DFT results

| crystal | space group | theory | remark | result |
|---|---|---|---|---|
| TlHgBr3 | Pnma | r²SCAN+rVV10 | - | formation energy -0.7 eV/atom |
| Br4O4Th3 | C2/m | DFT (r2SCAN) | without LO-TO splitting | highest zone-center phonon frequency 638 cm-1 |